Task: estimate the DFT-r2SCAN result for Co2NiBe3 (P-3m1, #164).
Answer: volume 8.5 A^3/atom

Q: What does r2SCAN+rVV10 give for the (0001) face of Tl2Zr4Te5 (P3m1, #156)?
A: The surface energy is 0.37 J/m².

Task: estimate the r2SCAN+rVV10 result for HgCdTeSe (R3m).
Answer: magnetic moment per atom 0.00 μB per atom

Task: estimate the DFT-r2SCAN result for Hf3P2N2 (R-3m, #166).
Answer: formation energy -1.62 eV per atom

Q: What does DFT-r2SCAN give for Eu2NiN (Cmcm, #63)?
A: The volumetric mass density is 8.18 g/cc, the ΔE vs. competing phases is 121 meV atom⁻¹, the atomisation energy per atom is 4.05 eV per atom and the electronic density of states at the Fermi level N(E_F) is 1.68 per eV per atom.

Q: What does DFT-r2SCAN give for Cr4C3 (Pm-3m, #221)?
A: The maximum local magnetic moment is 2.11 μB, the volume magnetization μ_0M is 0.00 T, the unsigned degree of spin polarisation at E_F is 0.00 % and the energy advantage of parallel spin alignment over the best alternative arrangement is -102 meV per magnetic atom.

Task: estimate the DFT-r2SCAN result for HfZr2C3 (C2/m).
Answer: rigidity modulus 179 GPa and modulus of elasticity in tension 428 GPa

Q: What does DFT-HSE06 give for Li16Zn8Al16Se39 (P1, #1)?
A: The computed E_gap is 3.19 eV.

Task: estimate the DFT-r2SCAN result for Sr2HfGeO6 (I4/m).
Answer: volume 12.3 A^3/atom

Q: What does DFT-HSE06 give for Ti3SnO8 (C2/m, #12)?
A: The magnetic moment per atom is 0.00 μB per atom.

Q: What does r2SCAN+rVV10 give for GaSeI (Pca21)?
A: The magnetic moment per atom is 0.00 μB per atom.

Task: estimate the DFT-r2SCAN result for ZrZnGa22As24 (Imm2, #44).
Answer: volume 23.0 A^3/atom

Q: What does DFT-r2SCAN give for Ag8Ta7TeF48 (Amm2) (remark: the magnetic order is undecided)?
A: The magnetic moment per atom is 0.02 μB per atom.

Q: What does DFT-HSE06 give for YTh2GeSi4 (Fdd2)?
A: The volume is 21.6 A^3/atom.

Task: estimate the r2SCAN+rVV10 result for Ba5Sc2NbO9Br2 (P4mm, #99).
Answer: elongation of the Wulff shape 1, flatness of the Wulff construction 3.57, area fraction of the dominant facet family in the Wulff shape 65 % and average surface energy γ_avg of the Wulff particle 0.48 J/m²

Q: What does DFT-r2SCAN give for Sr3Bi2Al2O3 (R32)?
A: The formation energy is -2.20 eV per atom.